First-principles data

hexagonal Fe6 In2 Sc1 Sn4 (#191)
functional: r2SCAN
remark: the magnetic order is undecided
magnetic moment per atom: 0.00 μ_B/atom

orthorhombic Ca2 Nb1 O4 (#61)
functional: r2SCAN
magnetic moment per atom: 0.00 μ_B/atom

La2Mo3O12 (C2/c)
functional: r2SCANh
magnetic moment per atom: 0.00 μ_B/atom

orthorhombic Si5 Ti11 (#38)
functional: r2SCAN
magnetic moment per atom: 0.00 μ_B/atom

orthorhombic Ba1 Ni1 O2 (#62)
functional: r2SCAN
magnetic moment per atom: 0.00 μ_B/atom

Cs2Rh2Cu4P5 (I4/mmm)
functional: PBEsol
magnetic moment per atom: 0.00 μ_B/atom

triclinic Mn1 N70 O1 W4 (#1)
functional: r2SCAN+rVV10
magnetic moment per atom: 0.00 μ_B/atom

orthorhombic Ga1 Nb1 Si1 (#63)
functional: r2SCAN
magnetic moment per atom: 0.00 μ_B/atom

hexagonal Ga6 O15 Sb4 (#186)
functional: r2SCAN
magnetic moment per atom: 0.00 μ_B/atom

KTi4SiO2Te2 (P4/mmm)
functional: r2SCAN
magnetic moment per atom: 0.00 μ_B/atom

Sc2ZrGa (P-3m1)
functional: r2SCAN
remark: the magnetic order is undecided
magnetic moment per atom: 0.22 μ_B/atom

VMoO2 (Pc)
functional: r2SCAN+U
magnetic moment per atom: 0.00 μ_B/atom

Na4Al3Ge3O12(NO2) (P-4)
functional: r2SCAN
magnetic moment per atom: 0.00 μ_B/atom

Sn(AsO4)(OH)·H2O (P-1)
functional: r2SCAN
magnetic moment per atom: 0.00 μ_B/atom

tetragonal Cs1 Nb2 O4 (#123)
functional: r2SCAN
magnetic moment per atom: 0.00 μ_B/atom

Heusler Fe2TiGa
functional: r2SCAN
magnetic moment per atom: 0.93 μ_B/atom

cubic ordered BaHf0.5Ti0.5O3 (#225)
functional: r2SCANh
magnetic moment per atom: 0.00 μ_B/atom

triclinic Ag1 Cu15 Pb1 S32 Sn8 Zn7 (#1)
functional: r2SCANh
magnetic moment per atom: 0.00 μ_B/atom

monoclinic Al1 O10 Rb1 Th2 Ti2 (#14)
functional: PBEsol
magnetic moment per atom: 0.00 μ_B/atom

antiperovskite MgNi3C
functional: r2SCAN
remark: the magnetic order is undecided
magnetic moment per atom: 0.11 μ_B/atom

rhombohedral K1 Te4 Y3 (#166)
functional: r2SCAN+rVV10
magnetic moment per atom: 0.00 μ_B/atom

UZr3C4 (P2/c)
functional: r2SCAN
magnetic moment per atom: 0.00 μ_B/atom

monoclinic Se2 Ta1 (#12)
functional: r2SCAN+rVV10
magnetic moment per atom: 0.00 μ_B/atom

monoclinic Ge8 K1 N10 Te4 Zr30 (#10)
functional: r2SCAN
magnetic moment per atom: 0.00 μ_B/atom

orthorhombic Ge1 S24 Sc24 Te11 (#47)
functional: LAK
magnetic moment per atom: 0.00 μ_B/atom

triclinic As1 B1 Mo7 O48 Si15 (#1)
functional: r2SCAN+U
remark: the magnetic order is undecided
magnetic moment per atom: 0.03 μ_B/atom

CdZn2Sn3N6 (I-42d)
functional: r2SCAN+rVV10
magnetic moment per atom: 0.00 μ_B/atom

orthorhombic Ge2 S6 Sr7 (#42)
functional: r2SCAN
magnetic moment per atom: 0.00 μ_B/atom

orthorhombic Cs2 Ge3 Ir2 Pt1 (#63)
functional: PBEsol
magnetic moment per atom: 0.00 μ_B/atom

CuZr8N8S5 (P3m1)
functional: r2SCAN
magnetic moment per atom: 0.00 μ_B/atom

rhombohedral Cs1 K1 O4 Pb1 Ti1 (#146)
functional: r2SCAN
magnetic moment per atom: 0.00 μ_B/atom

trigonal Pd1 S1 Te1 (#156)
functional: r2SCAN+rVV10
magnetic moment per atom: 0.00 μ_B/atom